{"formula": "α-cristobalite SiO2(101) slab with single (Q3) silanols at a coverage of 4.9 nm⁻²", "case": "surface O atom (bonded to Si; accepting an H bond from N, accepting an H bond from O; 0.4 Å below the adsorbate-free surface's top heavy atom) beside reacted Sn(iPr)(NMe2)3 (turned into C9H27N3Sn (with H2 from the slab, on O)), at a coverage of 0.61/nm²", "xc": "r2SCAN+rVV10", "remark": "other products may be lower", "bond length d(O-Si) [Å]": 1.58, "H-to-acceptor distance in the hydrogen bond received from oxygen [Å]": 1.77, "H-to-acceptor distance in the hydrogen bond received from nitrogen [Å]": 1.60}